DFT results

Compound & System & Method & Remark & E_a(from adsorbed state, 250 °C) in the Arrhenius rate law [eV] & Base-10 logarithm of the unimolecular rate constant from the adsorbed state in s⁻¹ at 250 °C & log10(k_−1/s⁻¹) for the reverse step at 250 °C & log10 of the reaction probability at 250 °C \\
\hline
amorphous HfO2 with 6.7 OH per nm² & reaction O-[C6H12BO2]* + Hf(NMe2)4 → O-Hf(NMe2)3* + [C6H12BO2]NMe2 (Hf(NMe2)4 = tetrakis(dimethylamido)hafnium) at a full inhibitor layer of pinacolborane (bound by HBpin + H* → BC6H12O2* + H2; 3.3 per nm²), less one molecule per cell,, 1.19 nm² cell, gas at 10 Pa & transition-state theory on HSE06-D3(BJ)//r2SCAN+rVV10 & not checked against measurements; from a constrained structure, not a true saddle; one patch of a glass that a learned potential made; the true top may be higher; with estimated vibrations & 1.58 & -7.7 & 10.0 & -18.4 \\
α-cristobalite SiO2(101) with 4.9 OCH3 per nm² & reaction OMe* + HfCl4 → Cl* + HfCl3(OMe), 1.63 nm² cell, gas at 10 Pa & transition-state theory on optB88-vdW//r2SCAN+rVV10 & r2SCAN+rVV10 missed its lab check on sticking probabilities & 1.36 & -1.8 & 8.3 & -9.8 \\